First-principles data

We ran PBE0-D3(BJ)//ωB97X-D3(BJ) on the dipolar dissociation (DD) channel e⁻ + SiCl2(NH2) → Cl⁻ + [SiCl(NH2)]⁺ + e⁻ (gas phase) (remark: not checked against measurements) and found that its thermodynamic threshold energy at 0 K is 8.17 eV.
We ran ωB97M-V without VV10//ωB97X-D3(BJ) on gaseous SiMe3(OMe) (name: methoxytrimethylsilane) (remark: not checked against measurements) and found that its orientationally averaged static electronic polarizability is 11.9 Å³.
When the reaction Si-CH3 + CH3OH → Si-OCH3 + CH4 of one molecule with one Si-CH3 bond in Si27C18O45H54 supercell representing low-k OSG (SiCOH) with 2 terminal methyls per 3 Si (before the molecule arrives at one representative 1.83 Å Si–C bond, attacked Si coordinated by 3 O and 1 C, leaving C by 3 H and 1 Si at 109°, 111° and 112° to that bond) is calculated with r2SCAN+rVV10 (remark: the glass is a bond-switching model), the partial charge of the attacked silicon from Bader analysis is 3.16 e and the net Bader charge on the departing C is -0.78 e.
When the reaction [C4H9O3P]H* + Mo(NtBu)2(NMe2)2 → [C4H9O3P]Mo(NtBu)2(NMe2)* + HNMe2 (Mo(NtBu)2(NMe2)2 = bis(tert-butylimido)bis(dimethylamido)molybdenum) at a full inhibitor layer of butylphosphonic acid (bound by BuPO3H2 + OH* → PC4H10O3* + H2O; 3.4 per nm²), less one molecule per cell, on non-crystalline SiO2 with 4.1 surface OH groups per square nanometer (at a gas pressure of 10 Pa, in a 1.45 nm² simulation cell) is calculated with transition-state theory on r2SCAN+rVV10 (remark: not checked against measurements; a chelated product may be lower; a lower path may exist; from a constrained structure, not a true saddle; one patch of a glass that a learned potential made; the slab has a lower form; the top may be a constrained point on the way into the layer; with estimated vibrations), the common logarithm of the net per-site reaction rate in s⁻¹ at 150 °C, competition from other reactions ignored is -2.0, the common logarithm of the net per-site reaction rate in s⁻¹ at 250 °C, competition from other reactions ignored is -3.1 and the common logarithm of the net per-site reaction rate in s⁻¹ at 350 °C, competition from other reactions ignored is -3.9.
We ran PBEsol ΔSCF on r2SCAN+rVV10 geometries on an N atom (bonded to 2 C and Si, and to Hf of the surface) of intact adsorbed trimethyl(pyrrolidino)silane on hydroxylated monoclinic HfO2(-111), with 2.3 terminal OH and 2.3 bridging OH per nm² (coverage 0.76 per nm²) (remark: not checked against measurements) and found that its core-level N 1s binding-energy shift (relative to N bonded to 2 C and Si in gaseous SiMe3(NC4H8)) is 0.54 eV.
When a Si atom (bonded to 1 O at 1.66 Å and 2 Si at 2.38 Å; 1.5 Å from the defect's centre; 0.9 Å into the Si from the interface) at an O vacancy (charge 0; 0.3 Å into the Si from the interface) in a stack of SiO2 on Si(001) under 1.5% biaxial tension is calculated with HSE06 ΔSCF (remark: atoms' shifts narrowly missed their lab check; one small model of the interface; the frozen core made Si's shifts 12% too large in test molecules), the ΔEB(Si 2p) referenced to the mean EB inside the Si without the defect is 1.17 eV.
When CO2(ads) on Mo(321) is calculated with rev-vdW-DF2 (remark: this method missed its lab check), the ΔE_ads (negative for stable adsorption) is -2.07 eV and the formation energy w.r.t. H2O(g) + CH4(g) + H2(g) is -0.09 eV.
We ran r2SCAN-D4//ωB97X-D3(BJ) on the gas-phase dissociative ionization e⁻ + AlMe(OMe)2 → Al(OMe)2 + CH3⁺ + 2 e⁻ (remark: not checked against measurements) and found that its thermodynamic threshold energy at 0 K is 13.47 eV.
When gaseous NbO2(OH) (name: hydroxodioxoniobium) is calculated with binary-encounter-Bethe (BEB) theory on Hartree-Fock orbitals with an ωB97M-V threshold (remark: not checked against measurements; Hartree-Fock's electronic state may differ from DFT's), the total electron ionization cross section at 100 eV is 8.50 Å², the total electron ionization cross section at 200 eV is 7.33 Å², the total electron ionization cross section at 500 eV is 4.61 Å² and the total electron ionization cross section at 1000 eV is 2.87 Å².
When NH3-adsorbed hydroxylated anatase TiO2 (001) surface, 4.7 terminal OH groups/nm² (non-dissociative adsorption, θ = 0.78 nm⁻²) is calculated with r2SCAN+rVV10 (remark: the real surface's reconstruction is left out; at best metastable, as a reacted form is lower in r2SCAN+rVV10), the substrate deformation energy E_def,sub is 0.43 eV, the ΔE_def of the adsorbate is 0.01 eV, the interaction term of the adsorption energy, with adsorbate and surface in their deformed geometries is -1.31 eV, the Ec^nl contribution to E_ads is -0.15 eV, the change in zero-point energy upon adsorption is 0.12 eV and the top harmonic vibrational wavenumber of the adsorbate is 3570 cm^-1.
When Si–N bond rupture upon H3PO4 attack on the silicon nitride model compound Si(NHSiH3)2F-NHSiH3 in aqueous media (3 additional explicit water molecules, 1 M etchant, associative mechanism) is calculated with ωB97M-V/C-PCM//B3LYP-D4 (remark: this method missed its lab check; the change with temperature is unreliable; ωB97M-V's Si-N barriers are far below those from measured etch rates), the common logarithm of the transition-state theory (TST) rate per bond per second in 1 molar etchant at 80 °C is 4.0 and the common logarithm of the transition-state theory (TST) rate per bond per second in 1 molar etchant at 160 °C is 3.5.
We ran r²SCAN on a Zn atom (bonded to 4 O; 3.75 Å from the defect) at interstitial H (charge -1; as a hydroxyl; nearest metals Ga at 2.6 Å, Ga at 2.7 Å, Zn at 2.8 Å, In at 2.9 Å and In at 3.0 Å) in amorphous InGaZnO4 of low density (5.53 g/cm³) (remark: such values missed their lab check; a learned potential made the glass; metals trap two of the electrons, and in HSE06 such forms are almost never as stable as charge +1; includes a lasting rearrangement of the glass) and found that its ⁶⁷Zn C_Q is 45.3 MHz and its EFG asymmetry parameter η is 0.65.
We ran optB88-vdW//rev-vdW-DF2 on CH2CNCH2* → CH2CNCH* + H* on the Al-terminated RuAl(100) surface (remark: not checked against measurements) and found that its ΔE of reaction with adsorbates at infinite separation is 0.93 eV.
When polar orthorhombic (Pca21) Hf0.5Zr0.5O2 with La on 3.12% of the cation sites and F on 1.56% of the anion sites (stress-free, one quasi-random Zr16Hf15LaO63F cell, single domain, axis 1 the long one and 3 along the polarization as counted from fluorite) is calculated with HSE (remark: not checked against measurements), the e33 is -1.40 C/m², the e31 is -2.03 C/m², the e32 is -1.58 C/m², the e15 is -0.34 C/m² and the e24 is 0.59 C/m².
We ran r2SCAN molecular dynamics on a recoiling Si atom in Si3N4 (β-Si3N4 structure, bonded to 4 N, 182-atom cell at 0 K, kicked along [-0.9 -0.1 1 -0.09], 56° from pointing at a bonded neighbour, on a line that passes 1.3 Å from the N atom 3.0 Å ahead) (remark: not checked against measurements; the damage is inferred, as a replacement chain ran right across the periodic cell; from the kinematics of one head-on collision with a free atom) and found that its threshold Xe ion energy for any lasting displacement damage is 133 eV and its E_min of electrons to transfer Ed (any surviving defect) is 618 keV.
When the homogeneous gas reaction WF6 + H → WF5 + HF (abstraction by H) is calculated with ωB97X-D3(BJ), the ΔS_rxn at 298 K and 1 bar is 81.3 J/(mol K) and the zero-point vibrational energy contribution to the heat of reaction is 14.0 kJ mol⁻¹.
When an O atom (bonded to 3 In and 1 Ga; 3.24 Å from the defect) at interstitial H (charge -1; as a hydroxyl; nearest metals In at 2.4 Å, In at 2.5 Å, In at 2.9 Å, Ga at 2.9 Å and Ga at 3.3 Å) in amorphous In-Ga-Zn-O (In:Ga:Zn = 3:1:1) is calculated with LAK on r2SCAN geometries (remark: such values missed their lab check; a learned potential made the glass; metals trap two of the electrons, and in HSE06 such forms are almost never as stable as charge +1), the C_Q(¹⁷O) is 2.74 MHz.
We ran RPBE on Ir(Rh) in face-centered cubic rhodium (remark: the same calculation in PBEsol missed its lab check) and found that its V_rel is 0.3 Å³, its slope of the defect formation energy versus biaxial strain in the (111) plane (tensile positive) is -6 meV/% and its strain derivative of the defect formation energy under uniaxial tension along [100] is -2 meV/%.
When a Zn atom (neighbours O at 1.96, 2.00 and 2.03 Å; H at 1.66 Å; nearest metal Zn at 3.04 Å; 1.66 Å from the defect) at interstitial H (charge -1; as H on metal; nearest metals Zn at 1.7 Å, Zn at 1.7 Å, Ga at 2.8 Å, Ga at 3.0 Å and Ga at 3.4 Å) in amorphous In-Ga-Zn-O (In:Ga:Zn = 1:3:2) is calculated with r²SCAN (remark: not checked against measurements; a learned potential made the glass; usually not the lowest form at this charge; without the cell's charged background, about 0.2 eV higher per unit of positive charge; with the core hole its sign may differ), the initial-state contribution to the Zn 1s binding energy shift from the average over Zn atoms in the defect-free film is 0.62 eV and the defect-induced initial-state shift in the Zn 1s binding energy of the same atom is 0.56 eV.
We ran r2SCAN with spin–orbit coupling on Ni2 Se1 Ta1 Te1 [Pnma, No. 62] (r2SCAN-optimized geometry with lattice parameters b < a < c) (remark: without dispersion, so weakly bound layers or chains may lie too far apart) and found that its average carrier speed at the Fermi level is 3.49 ×10⁵ m/s.
We ran ωB97X-D3(BJ) on the transition state for the insertion reaction MoO2I2 + SiCl2 → MoO2(SiCl2I)I in the gas phase (step 2 of the 2-step singlet mechanism) and found that its Mo-I bond length (bond that breaks during the reaction) is 3.22 Å, its Mayer bond index of the Mo-I bond that the reaction cleaves is 0.31, its r(Mo–Si) for the bond made in the reaction is 2.50 Å, its Mo–Si Mayer BO (bond made in the reaction) is 0.89, its r(Si–I) for the bond made in the reaction is 2.44 Å and its Si–I Mayer BO (bond made in the reaction) is 1.06.
When the reaction [C4H9S]* + MoO2Cl2 → Cl* + [C4H9S]MoO2Cl at a full inhibitor layer of butanethiol (bound by BuSH → C4H9S* + H*; 5.1 per nm²) on bare C54-TiSi2(001) (1.57 nm² cell) is calculated with r2SCAN+rVV10 (remark: not checked against measurements; from a constrained structure, not a true saddle; the slab has a lower form; the true top may be higher), the ETS − E(separated reactants) is 0.24 eV and the energy barrier with respect to the adsorbed state is 0.93 eV.
We ran LAK on r2SCAN geometries on an O atom (bonded to 1 In, 1 Ga and 1 Zn; 2.83 Å from the defect) at interstitial H (charge -1; as H on metal; nearest metals Ga at 1.7 Å, Zn at 1.8 Å, Zn at 2.7 Å, Ga at 3.0 Å and Ga at 3.1 Å) in amorphous In-Ga-Zn oxide (In:Ga:Zn = 2:2:1) (remark: such values missed their lab check; a learned potential made the glass; usually not the lowest form at this charge) and found that its C_Q(¹⁷O) is 4.33 MHz.
When the reaction Si-C + HCl → Si-Cl + H-C of one molecule with one Si-C bond in amorphous hydrogenated silicon carbonitride (a-SiCN:H) containing 39 at.% hydrogen (Si36N22C28H54 model) (at one 1.89 Å bond picked for a low transition state and for a low product, with the attacked Si bonded to 1 H, 1 N and 2 C, and the leaving C to 1 H and 3 Si at angles of 90°, 110° and 146° to the bond) is calculated with PBE0-D3(BJ) on r2SCAN+rVV10 geometries (remark: the glass is a bond-switching model), the calculated gamma-point energy gap of the simulation cell before exposure to the molecule is 5.49 eV, the calculated cell bandgap at the Γ point with the molecule adjacent, prior to reaction is 5.57 eV and the calculated supercell band gap at Γ in the product state is 5.61 eV.